Computed values

reaction IrCl2(NH2)(g) → IrCl(NH2)(g) + Cl(g)
functional: r²SCAN-D4//ωB97X-D3(BJ)
remark: not checked against measurements; includes a large, rough spin-orbit shift; a ground state's spin is unsure
bond dissociation energy (BDE) at 0 K: 3.28 eV

clean (110) facet of W, full inhibitor layer of butylsilane (bound by SiH3(nBu) → SiC4H11* + ½ H2), 1.48 nm² slab cell, inhibitor loading 4.7 molecules/nm²
functional: r²SCAN+rVV10
remark: this method missed its lab check on layers' densities and losses; a denser layer of further products may form
mean per-molecule reaction energy (ΔE): -2.98 eV
reaction energy for returning the most weakly bound molecule to the layer: -2.85 eV

cubic AlP, boron interstitial defect (B_{i})
functional: r²SCAN
net atomic charge of B from Bader analysis, defect charge state +3: 0.35 e
net atomic charge of B from Bader analysis, defect charge state +2: 0.11 e
net atomic charge of B from Bader analysis, defect charge state +1: -1.22 e
net atomic charge of B from Bader analysis, defect charge state 0: -0.81 e

heavily Zn-doped GaN (P6₃mc) at a doping level of 6.1×10²⁰ cm⁻³ (1.39% of Ga replaced), neutral dopants on a regular lattice, r2SCAN cell of the dopant-free crystal, SOC off
functional: TASK on r²SCAN geometries
remark: the same calculation in HSE06 missed its lab check
computed Δ(E_C − E_V) on doping for the host-like band edges: -0.069 eV

a free-standing (111) film of 2 cation layers cut from cubic (Fm-3m) HfO2, bare
functional: r²SCAN+rVV10
remark: not checked against measurements
surface formation energy (mean of both faces): 1.30 J m⁻²
ΔE_tot w.r.t. the bulk P21/c phase: 1094.6 meV per cation
total energy of the corresponding bulk phase relative to the bulk m-phase (P21/c): 203.1 meV per cation
magnitude of the vacuum potential step across the slab: 0.00 eV

zincblende Ge0.5Si0.5 (F-43m, No. 216), substitutional chromium impurity at the germanium site (CrGe), ordered supercell, q = 0, 2 unpaired spins, defect density 1e20 cm⁻³
functional: r²SCAN + T-matrix and Boltzmann transport
remark: this method missed its lab check; leaves out scattering by the defect's spin or reorientation; the real, disordered material conducts heat much less well
mean phonon-defect scattering rate τ⁻¹ at 0.5 THz from the mass perturbation V_M alone: 0.00078 ns⁻¹
mean phonon-defect scattering rate τ⁻¹ at 1 THz from the mass perturbation V_M alone: 0.013 ns⁻¹
mean phonon-defect scattering rate τ⁻¹ at 1.5 THz from the mass perturbation V_M alone: 0.073 ns⁻¹
mean phonon-defect scattering rate τ⁻¹ at 2 THz from the mass perturbation V_M alone: 0.29 ns⁻¹
mean phonon-defect scattering rate τ⁻¹ at 3 THz from the mass perturbation V_M alone: 3.7 ns⁻¹
mean phonon-defect scattering rate τ⁻¹ at 4 THz from the mass perturbation V_M alone: 10 ns⁻¹

ABC-type thermal ALD of Mo on Mo(110) (A = MoCl4, B = O2, C = H2), doses: 10 Pa for 2 s then 100 Pa for 10 s then 100 Pa for 10 s, with 5 s purges
functional: a mean-field microkinetic model on rev-vdW-DF2 (worse than guessing on published processes)
remark: this model missed its lab check; saturation is unsure, as dense layers rebuild the surface; no growth of Mo, with solid MoO2 favoured; that may be false, as this functional puts deposition too far uphill
net growth per cycle (GPC) of Mo at 100 °C: 0.00 atoms/nm²
net growth per cycle (GPC) of Mo at 200 °C: 0.00 atoms/nm²

H at an interstitial site in amorphous In-Ga-Zn oxide (In:Ga:Zn = 4:1:1 at. ratio), charge: -1, H–Zn bond: 1.73 Å, H–In bond: 1.92 Å, nearest O to H: 2.58 Å
functional: r²SCAN
remark: a learned potential made the glass; this method's wavenumbers just missed their lab check
largest harmonic wavenumber of the hydrogen vibrations: 1416 cm⁻¹
q_Bader(H): -0.45 e

Si(100)-(2×1) slab fully F-capped at the dimers, one F per dimer atom, etch step (*Si)2(*SiF)Si• + CCl4(g) → (*Si)2(*SiF)SiCl + CCl3(g) (the dangling bond taking Cl from CCl4), periodic surface cell, 1.18 nm² in area
functional: HSE06-D3(BJ)//r²SCAN+rVV10 with a CCSD(T) cluster correction
remark: this method missed its lab check on barriers; no saddle was found; semilocal DFT tends to lower or remove radicals' barriers; the barrier from the intact adsorbed state is unknown
overall activation energy with desorption included, taken as the largest climb from any state to a later one: 0.24 eV

Ru_i in amorphous HfAl2O5, charge state +2, ground-state site in each structural model, averaged over models
functional: r²SCAN
remark: this method missed its lab check; a learned potential made the glass
shortest interatomic distance from Ru: 2.06 Å

clean (111) facet of Cu, tetrakis(dimethylamido)hafnium adsorbed on a full inhibitor layer of acetic acid (bound by AcOH → C2H3O2* + ½ H2; 6.7 per nm²), 1.48 nm² surface unit cell, gas-phase pressure of 10 Pa
functional: transition-state theory on optB88-vdW//r²SCAN+rVV10
remark: not checked against measurements; with estimated vibrations
base-10 logarithm of the equilibrium fractional coverage of the intact adsorbate at 250 °C, without reactions: -8.8

neutral Sb atom interacting with a neutral I atom in vacuum, lowest-energy state found, classical scattering from the repulsive branch, as a function of c.m. collision energy
functional: scalar-relativistic MP2
remark: not checked against measurements
σ_MT(E = 100 eV): 5.97 Å²
σ_MT(E = 300 eV): 3.79 Å²

gaseous NbOF2, name: difluorooxoniobium
functional: ωB97M-V without VV10//ωB97X-D3(BJ)
remark: not checked against measurements
α_iso (static, electronic): 6.25 Å³

gas-phase reaction ZrCp2Me2 + H2O → ZrCpMe2(OH) + CpH
functional: transition-state theory on r²SCAN-D4//PBE0-D3(BJ)
remark: not checked against measurements; the barrier from the reactants' complex may be much higher
common logarithm of the pseudo-unimolecular rate constant in s⁻¹ at 200 °C with the co-reactant at 100 Pa: -5.9
common logarithm of the pseudo-unimolecular rate constant in s⁻¹ at 300 °C with the co-reactant at 100 Pa: -4.4
common logarithm of the pseudo-unimolecular rate constant in s⁻¹ at 400 °C with the co-reactant at 100 Pa: -3.3

aqueous conversion of [Sn(C3H4N2)(OH)(H2O)2]⁺ (distorted seesaw, singlet, ligand bound by 1 ring N, protonated at ring N) to [Sn(C3H4N2)(OH)(H2O)]⁺ (trigonal pyramidal, singlet, ligand bound by 1 ring N, protonated at ring N), balanced by liquid water; ligand, in any protonation state: pyrazole
functional: LC-ωPBE-D3(BJ)/SMD//B3LYP-D4 with no outer waters
remark: not checked against measurements
ΔG°(25 °C): -6.5 kJ/mol

TiN(111) ending in a complete oxygen layer at the would-be nitrogen sites, with every third O atom bonded to H, reaction O-H* + Ru(EtCp)2 → O-Ru(EtCp)* + EtCpH (Ru(EtCp)2 = bis(ethylcyclopentadienyl)ruthenium), 0.93 nm² of surface per supercell
functional: rev-vdW-DF2//r²SCAN+rVV10
remark: not checked against measurements
reaction energy from the separated reactants to the adsorbed products: 0.71 eV
ΔE_rxn (separated reactants → separated products): 1.05 eV
gaseous product desorption energy: 0.33 eV